Relaxed structures from a DFT study of these cases:
- an O vacancy with 2 N in place of 2 O beside it near the interface of monoclinic HfO2(001) on amorphous SiO2
- an O vacancy near the interface of monoclinic HfO2(001) on amorphous SiO2

They can include metastable forms and reference structures, such as a clean host or a free molecule. Learned potentials proposed many of the starting structures, and made any amorphous part.

A periodic cell (Hf50N2O175Si39, charge -2), relaxed in HSE06:
266
Lattice="11.4649 0 0 0.1224 11.5557 0 0 0 26.6217" pbc="T T T"
O 10.496 1.834 0.108
O 0.517 4.092 0.058
O 2.863 8.656 0.094
O 7.927 8.839 0.105
O 3.452 11.336 0.092
O 1.163 6.747 0.206
O 6.161 4.172 0.316
O 2.77 2.312 0.507
O 9.62 5.307 0.517
O 0.574 9.32 0.515
O 7.448 0.261 0.626
Hf 5.678 11.418 0.709
O 5.43 7.038 0.764
Hf 3.524 6.796 0.976
Hf 9.984 9.025 0.986
Hf 0.776 2.243 1.235
Hf 7.755 4.494 1.27
Hf 9.114 0.799 1.423
Hf 4.73 3.208 1.408
Hf 0.121 5.599 1.599
Hf 2.4 10.111 1.567
Hf 6.806 7.995 1.692
O 1.193 0.329 1.776
O 8.307 2.69 1.81
O 3.615 4.911 1.756
O 5.85 9.741 1.889
O 10.614 7.362 1.998
O 5.464 1.451 2.356
O 10.12 10.696 2.392
O 0.902 3.786 2.544
O 7.733 6.176 2.467
O 3.278 8.367 2.568
O 10.812 1.753 2.732
O 8.606 8.676 2.717
O 6.296 4.019 2.833
O 1.681 6.281 2.81
O 3.857 10.972 2.778
O 3.541 2.864 3.223
O 10.323 5.131 3.225
O 8.144 0.57 3.293
O 1.244 9.752 3.267
O 5.878 7.59 3.495
Hf 0.205 0.015 3.666
Hf 7.144 2.303 3.715
Hf 2.614 4.628 3.713
Hf 9.485 6.984 3.727
Hf 4.83 9.362 3.767
Hf 3.965 1.064 4.049
Hf 8.651 10.305 4.121
Hf 10.852 3.363 4.174
Hf 6.31 5.696 4.202
Hf 1.766 7.944 4.153
O 1.932 0.795 4.404
O 8.848 3.069 4.49
O 4.317 5.391 4.481
O 6.642 10.044 4.455
O 11.222 7.574 4.554
O 5.859 1.329 5.03
O 10.538 10.573 5.038
O 1.306 3.655 5.095
O 8.216 5.946 5.116
O 3.642 8.269 5.162
O 11.149 1.482 5.316
O 4.374 10.741 5.348
O 6.604 3.789 5.398
O 2.07 6.096 5.405
O 8.95 8.398 5.363
O 3.592 2.061 5.893
O 1.357 8.989 5.912
O 8.27 11.278 5.935
O 10.493 4.382 5.957
O 5.951 6.593 6.051
Hf 1.585 1.743 6.297
Hf 6.268 10.964 6.327
Hf 8.474 4.061 6.375
Hf 3.924 6.362 6.403
Hf 10.843 8.636 6.358
Hf 9.895 0.431 6.727
Hf 5.312 2.753 6.747
Hf 0.768 5.087 6.808
Hf 7.698 7.352 6.821
Hf 3.102 9.668 6.776
O 2.146 11.462 7.043
O 8.915 2.221 7.079
O 6.691 9.115 7.085
O 4.371 4.541 7.15
O 11.321 6.879 7.214
O 6.193 1.05 7.649
O 10.877 10.285 7.637
O 1.647 3.359 7.701
O 8.569 5.649 7.764
O 3.995 7.958 7.765
O 0.098 1.303 7.9
O 4.776 10.518 7.94
O 7.012 3.621 8.028
O 2.449 5.915 8.039
O 9.349 8.197 8.018
O 8.854 0.11 8.524
O 4.254 2.427 8.531
O 2.005 9.307 8.506
O 11.17 4.747 8.595
O 6.66 7.026 8.678
Hf 7.905 1.875 8.925
Hf 1.065 11.128 8.9
Hf 3.323 4.21 9.001
Hf 5.666 8.81 8.96
Hf 10.225 6.535 9.091
Hf 4.659 0.607 9.348
Hf 0.172 2.914 9.356
Hf 9.395 9.841 9.409
Hf 7.11 5.211 9.494
Hf 2.475 7.57 9.487
O 2.675 0.23 9.701
O 9.629 2.564 9.727
O 7.389 9.547 9.685
O 5.084 4.864 9.89
O 0.526 7.111 9.923
O 6.585 0.859 10.229
O 11.297 10.106 10.206
O 2.028 3.193 10.303
O 8.936 5.518 10.406
O 4.435 7.731 10.39
O 0.398 1.03 10.468
O 5.153 10.232 10.516
O 7.369 3.308 10.624
O 2.824 5.62 10.646
O 9.699 7.972 10.705
O 4.315 1.628 11.092
O 2.127 8.827 11.124
O 8.964 10.908 11.124
O 11.268 3.917 11.196
O 6.679 6.101 11.51
Hf 2.216 1.186 11.614
Hf 9.284 3.478 11.634
Hf 7.078 10.457 11.609
Hf 4.689 5.914 11.654
Hf 0.099 8.312 11.729
Hf 6.136 2.187 11.815
Hf 10.639 0.086 11.916
Hf 3.886 9.463 11.919
Hf 1.54 4.597 12.04
Hf 8.412 6.996 12.313
O 7.49 8.706 12.305
O 3.155 11.149 12.344
O 5.058 3.863 12.562
O 1.435 6.889 12.615
N 9.55 1.74 12.67
O 10.919 9.816 12.728
O 2.562 2.929 12.825
O 7.117 0.646 12.866
O 4.012 7.682 13.008
N 0.773 0.678 13.066
O 9.222 4.878 13.098
O 10.434 6.99 13.114
O 5.487 10.419 13.138
O 3.262 5.39 13.283
Si 4.003 3.08 13.547
O 4.745 1.572 13.627
Si 8.111 1.888 13.554
O 0.396 4.731 13.623
Si 2.706 6.886 13.599
Si 10.498 5.515 13.896
Si 5.045 0.019 14.228
O 8.06 6.933 14.332
O 1.617 9.819 14.275
Si 0.862 11.324 14.437
O 3.851 3.506 15.059
O 2.323 7.405 15.089
O 3.947 11.015 15.1
O 10.834 11.021 15.094
O 8.124 1.78 15.232
O 6.124 0.24 15.403
O 10.356 5.336 15.512
Si 1.622 8.803 15.534
O 8.983 9.098 15.548
Si 8.226 7.662 15.73
O 1.531 0.398 15.752
O 11.544 8.625 15.967
Si 10.376 9.766 15.991
Si 6.872 1.413 16.198
Si 2.908 11.108 16.306
O 6.774 7.877 16.403
O 5.936 2.732 16.48
Si 4.555 3.575 16.487
O 2.456 9.585 16.701
O 4.732 5.154 16.78
Si 10.216 5.816 17.035
O 9.003 6.871 16.956
O 3.467 2.982 17.518
O 0.121 6.517 17.541
O 10.223 10.272 17.514
O 3.412 0.312 17.588
O 4.57 7.711 17.64
O 7.204 0.797 17.674
Si 6.077 8.326 17.762
Si 4.174 6.16 17.914
O 6.29 9.912 17.876
O 2.597 6.02 18.131
O 9.98 4.66 18.203
Si 3.045 1.686 18.358
O 1.471 1.694 18.691
Si 7.013 11.112 18.68
Si 1.159 6.36 18.75
Si 10.03 10.58 19.06
O 6.636 7.701 19.171
O 4.94 5.679 19.256
O 10.705 0.373 19.438
O 8.436 10.702 19.362
O 1.255 7.709 19.617
O 3.932 1.754 19.696
Si 10.68 4.369 19.661
O 0.623 5.17 19.706
Si 0.354 1.458 19.834
O 5.936 11.43 19.847
O 10.993 2.828 19.989
Si 6.112 6.448 20.039
O 10.701 9.401 19.959
O 7.344 5.458 20.31
O 1.791 10.109 20.447
Si 0.685 8.914 20.495
Si 4.79 0.805 20.663
O 9.76 4.857 20.907
O 1.153 0.987 21.19
O 5.789 1.733 21.519
Si 8.297 5.022 21.534
O 5.442 6.842 21.474
O 3.779 11.54 21.526
Si 2.175 11.229 21.565
O 5.197 4.217 21.992
O 7.717 3.606 22.136
O 0.538 8.47 22.053
Si 6.216 3.017 22.372
Si 5.015 5.725 22.564
O 8.274 6.207 22.662
O 1.707 10.602 23.006
O 3.528 5.854 23.116
Si 0.735 9.333 23.405
O 5.993 5.862 23.842
O 6.046 2.492 23.902
O 10.764 9.822 23.935
Si 7.389 6.63 23.972
O 7.108 8.19 24.244
O 10.129 0.703 24.334
O 11.236 2.984 24.425
O 1.701 4.681 24.366
O 8.273 10.419 24.494
O 3.526 1.448 24.593
Si 3.206 5.192 24.571
O 1.322 8.421 24.6
O 10.705 5.501 24.758
Si 9.8 10.768 24.801
Si 4.799 2.448 24.91
O 4.136 3.908 24.921
Si 0.325 4.361 25.075
Si 11.094 1.61 25.215
O 8.15 6.043 25.273
Si 7.264 9.427 25.302
O 1.129 1.067 25.662
O 3.431 6.231 25.723
O 5.939 10.216 25.719
Si 9.68 6.223 25.774
Si 2.761 1.105 25.986
O 10.135 7.728 26.002
Si 1.366 8.229 26.201
O 5.206 1.85 26.375
O 9.966 10.761 26.412
